We ran r2SCAN meta-GGA on ScMoO$_{4}$ (space group P$\bar{1}$, #2) and found that its bulk modulus B is 179 GPa.
When Nb2Ir6B (space group Fm-3m) is calculated with r2SCAN meta-GGA, the bulk modulus B is 323 GPa.
When V6FeSi (space group Pm-3) is calculated with r2SCAN meta-GGA, the bulk modulus B is 192 GPa.
We ran r2SCAN meta-GGA on NaNdO$_{2}$ (space group I4$_{1}$/amd, #141) and found that its bulk modulus B is 93 GPa.
We ran r2SCAN meta-GGA on Rb2InGe4As7 (space group Cm) and found that its bulk modulus B is 20 GPa.
We ran r2SCAN meta-GGA on La$_{2}$Mo$_{2}$C$_{3}$ (space group C2/m, #12) and found that its bulk modulus B is 134 GPa.
When lanthanum heptatantalate (space group P$\bar{6}$c2, #188) is calculated with r2SCAN meta-GGA, the bulk modulus B is 201 GPa.
We ran r2SCAN+rVV10 on TiCoBi (space group F$\bar{4}$3m, #216) and found that its bulk modulus B is 140 GPa.
We ran r2SCAN meta-GGA on BiNiSe (space group P2$_{1}$3, #198) and found that its bulk modulus B is 89 GPa.
We ran r2SCAN meta-GGA on Sr4HfO6 (space group R-3c) and found that its bulk modulus B is 97 GPa.
When delafossite PdRhO$_{2}$ is calculated with r2SCAN meta-GGA, the bulk modulus B is 198 GPa.
We ran r2SCAN meta-GGA on CdAl$_{4}$As$_{4}$S (space group R3m, #160) and found that its bulk modulus B is 73 GPa.
When CaBi$_{2}$O$_{6}$ (space group P$\bar{3}$1m, #162) is calculated with r2SCAN meta-GGA, the bulk modulus B is 91 GPa.
When Ba$_{4}$Bi$_{2}$O (space group I4mm, #107) is calculated with r2SCAN meta-GGA, the bulk modulus B is 32 GPa.
We ran r2SCAN meta-GGA on In$_{2}$BiAs (space group I$\bar{4}$2d, #122) and found that its bulk modulus B is 45 GPa.
When NiTi$_{6}$N$_{4}$ (space group I4/mmm, #139) is calculated with r2SCAN meta-GGA, the bulk modulus B is 232 GPa.